hydroxylated wurtzite ZnO(0001), with 5.6 bridging OH per nm², reaction O-GaEt2* + H2O → O-GaEt(OH)* + C2H6 (co-reactant's ligand exchange; following O-H* + GaEt3 → O-GaEt2* + C2H6; the grafted Ga is bonded to one O and one OH of the surface), 1.08 nm² cell by rev-vdW-DF2//r²SCAN+rVV10 (remark: r2SCAN+rVV10 missed its lab check on barriers; a higher saddle may lie on the way; the barrier may be largely the molecule's release from another site; the polar slab has an unscreened field; the saddle covers only a later part of the step; the saddle covers only part of the step) -> reverse barrier from the adsorbed products 1.39 eV
a-HfO2 terminated by OH at an areal density of 6.7 nm⁻², band of the symmetric Si-C stretch of CH3 bonded to Si (one mode per cell) at the reacting site after the step O-H* + SiMe3(NMe2) → O-SiMe3* + HNMe2, lateral cell size 1.2 nm² by rev-vdW-DF2 (remark: one small patch, and a learned potential made the glass; the product may have lower forms) -> average length of the stretching bonds 1.886 Å
dissociation of adsorbed WOCl4 into adsorbed WOCl3 and Cl on I-covered, Si-terminated tetragonal WSi2(112) (5.6 I nm⁻²), simulation cell of 1.24 nm² in the surface plane by harmonic transition-state theory on r²SCAN+rVV10//rev-vdW-DF2 (remark: the same calculation in rev-vdW-DF2 missed its lab check on clean surfaces' barriers; the surface itself rearranges; the layer rearranges into a higher form than its reference, and a lower one may exist; the layer has a lower arrangement that the search missed; the barrier may be too high, as the path starts above the reactants' lowest state; the saddle has no imaginary mode on a rigid slab; may include a further rebuilding of the surface; may be too fast, as any rise to the separated fragments isn't counted) -> decadic logarithm of the forward rate coefficient in s⁻¹ at 200 °C 4.4, decadic logarithm of the forward rate coefficient in s⁻¹ at 300 °C 5.8, decadic logarithm of the forward rate coefficient in s⁻¹ at 400 °C 6.7
Ta2AlC (space group P63/mmc), Cl migration by the interstitial mechanism by RPBE on rescaled r²SCAN geometries (remark: not checked against measurements) -> activation barrier for 3D migration neglecting zero-point vibrational energy 5.89 eV, 3D diffusion barrier with r2SCAN zero-point correction 5.89 eV
beta-Ga2O3 (space group C2/m), N on O's site next to a vacancy of O, on the O site with 4 Ga neighbours at a mean 2.01 Å and the O site with 3 Ga neighbours at a mean 1.87 Å, net spin 0 μB at charge +3 and 1 μB at charge +2 by r2SCAN (remark: the pair isn't bound at some charges; one charge would lose its carrier to a band; from an extrapolated curve; such values missed their lab check) -> Franck–Condon shift dFC in charge state +3, from the geometry of charge state +2 1.58 eV, S (q = +3, from the q = +2 geometry) 23, Franck–Condon shift dFC in charge state +2, from the geometry of charge state +3 3.41 eV, S (q = +2, from the q = +3 geometry) 96
InGaZnO4 (amorphous), Ga atom (bonded to 5 O; 3.29 Å from the defect) at an O vacancy (charge +2; the missing O was bonded to 2 In and 2 Ga; nearest metals In at 2.2 Å, Ga at 2.3 Å, Ga at 2.4 Å, In at 2.7 Å and Ga at 3.3 Å) by LAK on r²SCAN geometries (remark: such values missed their lab check; a learned potential made the glass) -> ⁷¹Ga quadrupole coupling constant (C_Q) 15.3 MHz
amorphous phase of GeSe2, reaction Se-Se + H2 → Se-H + H-Se of one molecule with one Se-Se bond, minimum over the sampled bonds of this type by r²SCAN on r²SCAN+rVV10 geometries (remark: barely checked against measurements; a learned potential made the glass; probably about 0.2 eV too low, to judge by coupled cluster on molecules; a higher saddle may lie on the way) -> energy of the transition state with respect to the separated reactants (free molecule and glass) 0.96 eV
uncoated RuO2(110) substrate, ordered monolayer of the sulfonic acid C4H10O3S (R-SO3H → RSO3* + H*, R = butyl, H* on a surface anion) by optB88-vdW on rev-vdW-DF2 geometries (remark: not checked against measurements; r2SCAN+rVV10's magnetism here may be an artefact; a small difference, which magnifies errors; at one density or more, without spin, though the layer may be magnetic) -> energy change per molecule added on taking the packing density from 2.55 to 3.40 per nm² (negative if energy is released) -1.4 eV
Cu(hfac)(vtms) adsorbed on Al/Cu-terminated θ-CuAl2(101), hfac: hexafluoroacetylacetonate, vtms: vinyltrimethylsilane, SiC5H12 by optB88-vdW//rev-vdW-DF2 (remark: the same calculation in rev-vdW-DF2 missed its lab check; some starts fell apart, so it may be short-lived) -> adsorption energy, with more negative values meaning stronger binding -2.48 eV, formation energy, reference states Cu(s), CH4(g), SiH4(g), H2O(g), HF(g) and H2(g) 10.07 eV
bixbyite Y<sub>2</sub>O<sub>3</sub>, Mn on the Y site, on the Y site with 6 O neighbours at a mean 2.28 Å, net spin 3 μB at charge +1 and 4 μB at charge 0 by HISS + one-dimensional multiphonon theory with HSE06 coupling (remark: from an extrapolated curve; other routes probably dominate; depends on where the coupling is taken; such values missed their lab check badly, and real capture can be far faster) -> electron trapping cross-section at 300 K, direct multiphonon mechanism, trap charge +1 before capture 2.1e-22 cm²
initially clean asymmetric-dimer Si(100)-p(2×2) with HBr added to a coverage of 5.1 × 10¹⁴ cm⁻², recoil ejection of SiHBr from the surface, outward momentum normal to the surface imparted to the entire SiHBr moiety, attached via 2 Si–Si bonds with its Si lying 2.12 Å beneath the topmost atom, 1.18 nm² simulation cell, 0 K by HSE06 on r²SCAN geometries (remark: the same calculation in r2SCAN missed its lab check on differences between elements' cohesive energies) -> unrelaxed binding energy of SiHBr (cost of removal as a neutral unit, all atoms fixed) 4.19 eV
Al-terminated NiAl(100) with an adlayer of NH2, simulation cell of 1.0 nm² in the surface plane by RPBE//rev-vdW-DF2 (remark: not checked against measurements; a forced packing, past saturation) -> ΔEf per adsorbate at 16.1 nm^-2 vs. NH3(g) and H2(g), mean 0.41 eV